1. LuSc5Hf2N8 (space group Immm): r2SCAN density of electronic states g(E) within roughly 0.4 eV on either side of the Fermi level 0.156 states/eV per atom, ΔH<sub>mix</sub> relative to Sc<sub>3</sub>HfN<sub>4</sub> (Cmmm) and Lu<sub>3</sub>HfN<sub>4</sub> (Cmmm) 2.667 meV per atom
2. Pd<sub>4</sub>Ag<sub>3</sub>, (101) film, about 8 Å thick ({771} on the underlying cubic axes), with Au for the outermost Ag: r2SCAN workfunction 4.8 eV
3. full-Heusler MnCo<sub>2</sub>Al, Co-site Sc, 1 in 16: r2SCAN cell parameter a 5.734 Å, ⟨d⟩ from the doped site to its 8 NNs 2.611 Å, change in cell volume per atom 3.933 %
4. HfZr<sub>4</sub>TiN<sub>6</sub> (space group Pm, no. 6), N-site O (next to 2 Ti and 4 Zr), 1 in 12: HSE06 density of electronic states g(E) within roughly 0.4 eV on either side of the Fermi level 0.288 states/eV per atom